First-principles data

Compound, Space group, Case, Method, Calculated band gap [eV], expt.
LuTe3, -, 2D sheet, RPBE, 0.00, -
HfTiGe2, "Amm2, orthorhombic", "(010) slab, 5.7 Å thick", DFT (LDA), 0.00, -
HfO2, "Pbca, orthorhombic", "(001) slab, 10.2 Å thick", DFT-PBEsol, 3.66, bulk HfO2 (phase not stated): band gap 5.8 eV (approximate)
In2TeSe, "Cm, monoclinic", "2D sheet, 1 layer thick", rev-vdW-DF2, 1.36, -